Simulation summary

r²SCAN+rVV10 and HSE06 gives C<sub>2</sub>H<sub>3</sub>MnN<sub>9</sub>O [P2<sub>1</sub>/c] a highest infrared-active longitudinal optical mode frequency of 3370 cm-1.
r2SCAN gives W<sub>2</sub>Ca<sub>2</sub>SrBa<sub>3</sub>O<sub>12</sub> [P1] a highest infrared-active longitudinal optical mode frequency of 827 cm-1.
r²SCAN and r²SCAN+rVV10 gives SnAu<sub>2</sub>CaSe<sub>4</sub> [I222] a highest infrared-active longitudinal optical mode frequency of 245 cm-1.
r²SCAN and r²SCAN+rVV10 gives C<sub>2</sub>H<sub>2</sub>O<sub>4</sub>Pb (lead formate) [P2<sub>1</sub>2<sub>1</sub>2<sub>1</sub>] a highest infrared-active longitudinal optical mode frequency of 3033 cm-1.
r2SCAN predicts that phenacite (beryllium silicate) has a highest infrared-active longitudinal optical mode frequency of 1122 cm-1.
r²SCAN and HSE06 predicts that GdScO3 [P63/mmc] has a highest infrared-active longitudinal optical mode frequency of 706 cm-1.
r²SCAN and HSE06 predicts that SrLaMgRuO6 [Pc] has a highest infrared-active longitudinal optical mode frequency of 741 cm-1.
r²SCAN+U and HSE06 gives YCrO<sub>4</sub> (yttrium chromate(V)) [I4<sub>1</sub>22] a highest infrared-active longitudinal optical mode frequency of 946 cm-1.